Computed values

| Crystal | Space group | Functional | Result |
|---|---|---|---|
| Na2PbUSe4 | P2/m | r2SCAN+rVV10 | nearest neighbours (U–Se) 2.80 Å; nearest neighbours (Na–Se) 2.96 Å; nearest neighbours (Pb–Se) 3.02 Å |
| La-Pd-Pt compound LaPd6Pt6 | Immm, no. 71 | DFT (r2SCAN) | interband ε2 (0.5 eV) 132; interband ε2 (0.75 eV) 79; interband ε2 (1 eV) 53; interband ε2 (1.25 eV) 37; interband ε2 (1.5 eV) 27; interband ε2 (2 eV) 19 |
| Na2Rh2GeS6 | C2/m, no. 12 | DFT (r2SCAN) | energy above hull 0.0 meV/atom; cohesive energy 3.99 eV/atom; density 4.03 g/cm³ |
| Ta-W compound TaW | Cm, no. 8 | DFT (r2SCAN) | resistivity times mean free path along worst axis 12.5 ×10⁻¹⁶ Ω m² |
| C16H28Mg3N2O24 | P-1, no. 2 | r2SCAN+rVV10 | calculated band gap 3.41 eV |
| Co2SeS3 | P-3m1, no. 164 | r2SCAN+rVV10 | wavelength (dip in reflectance) 690 nm; reflectance (dip in reflectance) 45 % |
| TaTe3 (tantalum telluride) | P2_1/m, no. 11 | r2SCAN+rVV10 | interband ε2 (0.5 eV) 33; interband ε2 (0.75 eV) 18; interband ε2 (1 eV) 19; interband ε2 (1.25 eV) 15; interband ε2 (1.5 eV) 13; interband ε2 (2 eV) 13 |
| Sc-Ag-Ga compound Sc6Ag5Ga | Cmmm, no. 65 | DFT (r2SCAN) | nearest neighbours (Sc–Ga) 2.93 Å; nearest neighbours (Sc–Ag) 2.94 Å |